At the r²SCAN+rVV10 with HSE06 band edges level, the NiS(02-21)/LiZnP(110) interface (remark: this method failed a lab check: a barrier's change between two metals on one substrate) shows an n-type Schottky barrier height of 1.20 eV and a p-type Schottky barrier height of 0.652 eV.
According to r²SCAN+rVV10 with HSE06 band edges, P-4m2 AlInAs2(100) [zincblende (110)] on Cm InGa3N4(010) [wurtzite (11-20)] has a valence-band offset (AlInAs2 minus InGa3N4) of 1.04 eV and a conduction-band offset (AlInAs2 minus InGa3N4) of 0.253 eV.